First-principles data

HSE06 run on an O vacancy near the interface of amorphous HfO2 on amorphous InGa3Zn2O8, 0.7 Å into the amorphous InGa3Zn2O8 from interface 1 (remark: one site in one model; one charge is only metastable; the glass itself may hold the carrier; a nearby site is lower; a lower state of another sort isn't counted; includes a wider rearrangement of the stack; a lower structure may be missing; this method missed its lab check) finished: +2/+1 CTL referenced to the VBM of amorphous InGa3Zn2O8 = 3.78 eV
HISS run on V_O with added H near the a-Al2O3/a-InGa3Zn2O8 interface, a-Al2O3 side of interface 2, d = 0.4 Å (remark: one site in one model; the passivant doesn't stay bonded at the defect; includes a wider rearrangement of the stack; the same calculation in HSE06 missed its lab check) finished: +3/+1 CTL referenced to the VBM of amorphous InGa3Zn2O8 = 3.45 eV